Computed values

r2SCAN meta-GGA gives Zn-site-doped ZnO (P63mc, [Sn]/([Sn]+[Zn]) = 6.25%, N_Sn = 2.6×10²¹ cm⁻³) (periodic array of neutral dopants, at the undoped r2SCAN lattice, site symmetry 3m) (remark: not checked against measurements) an average Sn nearest-neighbor distance of 2.207 angstrom, a length of the shortest bond to tin of 2.133 angstrom, a maximum Sn–ligand bond length of 2.428 angstrom, a Sn off-center displacement of 0.18 angstrom and a mean undoped-host bond length at the substitution site of 1.973 angstrom.
r2SCAN meta-GGA gives In2O3 (Ia-3) with Sn on 3.12% of the In sites (9.5×10²⁰ cm⁻³) (periodic array of neutral dopants, site beside 6 O, at the undoped r2SCAN lattice, site symmetry -3) (remark: not checked against measurements; another form is close in energy, and other methods may prefer it) an average Sn nearest-neighbor distance of 2.096 angstrom, a Sn off-center displacement of 0.00 angstrom, a mean undoped-host bond length at the substitution site of 2.183 angstrom, a mean normal strain (εxx + εyy + εzz)/3 on freeing the cell of 0.103 %, a solute lattice expansion coefficient (linear strain per solute number density) of 1.08 Å3 and a theoretical lattice-strain component of ΔEg upon doping of -0.018 eV.
r2SCAN meta-GGA gives tin-doped 3C-SiC (F-43m) with [Sn_Si] = 4.5×10²⁰ cm⁻³ (0.926% of that sublattice) (periodic array of neutral dopants, at the undoped r2SCAN lattice, site symmetry -43m) (remark: not checked against measurements) an average Sn nearest-neighbor distance of 2.090 angstrom, a Sn off-center displacement of 0.00 angstrom and a mean undoped-host bond length at the substitution site of 1.887 angstrom.
r2SCAN meta-GGA gives SiGe:Sn (F-43m, N_Sn = 8.7×10²⁰ cm⁻³, 3.7% of Si sites) (ordered alloy, periodic array of neutral dopants, at the undoped r2SCAN lattice, site symmetry -43m) (remark: not checked against measurements) an average Sn nearest-neighbor distance of 2.554 angstrom, a Sn off-center displacement of 0.00 angstrom and a mean undoped-host bond length at the substitution site of 2.402 angstrom.
r2SCAN meta-GGA gives GaAs:Sn (F-43m, N_Sn = 3.4×10²⁰ cm⁻³, 1.56% of Ga sites) (periodic array of neutral dopants, at the undoped r2SCAN lattice, site symmetry -43m) (remark: not checked against measurements) an average Sn nearest-neighbor distance of 2.604 angstrom, a Sn off-center displacement of 0.00 angstrom and a mean undoped-host bond length at the substitution site of 2.454 angstrom.
r2SCAN meta-GGA gives GaN (P63mc) with Sn on 6.25% of the Ga sites (2.7×10²¹ cm⁻³) (periodic array of neutral dopants, at the undoped r2SCAN lattice, site symmetry 3m) (remark: not checked against measurements) an average Sn nearest-neighbor distance of 2.064 angstrom, a length of the shortest bond to tin of 2.058 angstrom, a maximum Sn–ligand bond length of 2.083 angstrom, a Sn off-center displacement of 0.02 angstrom and a mean undoped-host bond length at the substitution site of 1.948 angstrom.
r2SCAN meta-GGA gives SiGe (F-43m) with Sn on 0.926% of the Ge sites (2.2×10²⁰ cm⁻³) (ordered alloy, periodic array of neutral dopants, at the undoped r2SCAN lattice, site symmetry -43m) (remark: not checked against measurements) an average Sn nearest-neighbor distance of 2.538 angstrom, a Sn off-center displacement of 0.00 angstrom and a mean undoped-host bond length at the substitution site of 2.402 angstrom.
r2SCAN meta-GGA predicts that Si (Fd-3m) with Sn on 1.85% of the Si sites (9.2×10²⁰ cm⁻³) (periodic array of neutral dopants, at the undoped r2SCAN lattice, site symmetry -43m) (remark: not checked against measurements) has an average Sn nearest-neighbor distance of 2.513 angstrom, a Sn off-center displacement of 0.00 angstrom and a mean undoped-host bond length at the substitution site of 2.357 angstrom.
r2SCAN meta-GGA predicts that InAs:Sn (F-43m, N_Sn = 6.6×10²⁰ cm⁻³, 3.7% of In sites) (periodic array of neutral dopants, at the undoped r2SCAN+rVV10 lattice, site symmetry -43m) (remark: not checked against measurements) has an average Sn nearest-neighbor distance of 2.649 angstrom, a Sn off-center displacement of 0.00 angstrom and a mean undoped-host bond length at the substitution site of 2.634 angstrom.
r2SCAN meta-GGA predicts that heavily Sn-doped 4H-SiC (P6_3mc) with 2.08% substitution on the Si sublattice (1.0×10²¹ cm⁻³) (periodic array of neutral dopants, site beside 4 C (hexagonal), at the undoped r2SCAN lattice, site symmetry 3m) (remark: not checked against measurements; another form is close in energy, and other methods may prefer it) has an average Sn nearest-neighbor distance of 2.090 angstrom, a length of the shortest bond to tin of 2.088 angstrom, a maximum Sn–ligand bond length of 2.094 angstrom, a Sn off-center displacement of 0.00 angstrom, a mean undoped-host bond length at the substitution site of 1.888 angstrom and a mean normal strain (εxx + εyy + εzz)/3 on freeing the cell of 0.328 %.
r2SCAN meta-GGA predicts that zinc-blende SiC (3C, F-43m) with 3.7% Sn substitution on the Si sublattice (1.8×10²¹ dopants/cm³) (periodic array of neutral dopants, at the undoped r2SCAN lattice, site symmetry -43m) (remark: not checked against measurements) has an average Sn nearest-neighbor distance of 2.071 angstrom, a Sn off-center displacement of 0.00 angstrom and a mean undoped-host bond length at the substitution site of 1.887 angstrom.